Calculated properties

α-quartz SiO2(0001) with 9.7 geminal silanols per nm², C atom (bonded to H, O and 2 C) of intact adsorbed AlMe2(OiPr), coverage 0.70 per nm² by r2SCAN+rVV10 -> r(C-H) 1.10 angstrom, r(C-O) 1.43 angstrom, d_C-C 1.52 angstrom, height above the topmost non-hydrogen atom of the adsorbate-free surface 2.5 angstrom
Mo(110)-(2×1)-O (θ = 1/2, 3-fold hollow sites), C atom (bonded to 3 H and N; one of 4 alike) of intact adsorbed SiMe2(NMe2)2, surface concentration Γ = 0.89 nm⁻² by r2SCAN+rVV10 -> r(C-H) 1.09 angstrom, r(C-N) 1.48 angstrom, height above the topmost non-hydrogen atom of the adsorbate-free surface 1.8 angstrom
α-aluminum(III) oxide in R-3c, H(i)–C(O) pair, charge state +1, C1 symmetry by HSE06 at r2SCAN's lattice -> C–H bond length at the defect 1.077 angstrom
H-covered Ru(0001) (θ = 1 ML, fcc sites), C atom (in C6H12; bonded to 3 H and C; one of 2 alike) of reacted 3-hexyne (turned into C6H11 (with H from the slab, on H and Ru)), surface concentration Γ = 0.99 nm⁻² by r2SCAN+rVV10 (remark: other products may be lower) -> r(C-H) 1.09 angstrom, d_C-C 1.52 angstrom, height above the topmost non-hydrogen atom of the adsorbate-free surface 3.6 angstrom
F–Si(100)(2×1) with one Si–F bond per dimer atom, C atom (in C5H5N; bonded to H, C and N) of reacted pyridine (inserted into a surface Si-Si bond), surface concentration Γ = 0.85 nm⁻² by r2SCAN+rVV10 (remark: other products may be lower) -> r(C-H) 1.08 angstrom, d_C-C 1.35 angstrom, r(C-N) 1.39 angstrom, height above the topmost non-hydrogen atom of the adsorbate-free surface 0.7 angstrom
clean (-111)-oriented monoclinic HfO2 surface, C atom (in C6H16NSi; bonded to H, N and 2 C; one of 2 alike) of reacted SiH3(NiPr2) (split into C6H16NSi (on O) and H (on Hf)), surface concentration Γ = 0.76 nm⁻² by r2SCAN+rVV10 (remark: other products may be lower) -> r(C-H) 1.09 angstrom, r(C-N) 1.48 angstrom, d_C-C 1.53 angstrom, height above the topmost non-hydrogen atom of the adsorbate-free surface 2.3 angstrom
Ir(111) surface with a 1/4 ML (2×2) oxygen overlayer in fcc hollow sites, C atom (bonded to 3 H and C) of intact adsorbed EtOH, surface concentration Γ = 0.98 nm⁻² by r2SCAN+rVV10 -> r(C-H) 1.09 angstrom, d_C-C 1.50 angstrom, height above the topmost non-hydrogen atom of the adsorbate-free surface 2.3 angstrom
NH2/NH-terminated β-Si3N4(0001) with 6.0 NH2 nm⁻² and 6.0 NH nm⁻², C atom (bonded to H, O and 2 C) of intact adsorbed AlMe2(OiPr), surface concentration Γ = 0.67 nm⁻² by r2SCAN+rVV10 -> r(C-H) 1.10 angstrom, r(C-O) 1.42 angstrom, d_C-C 1.52 angstrom, height above the topmost non-hydrogen atom of the adsorbate-free surface 2.6 angstrom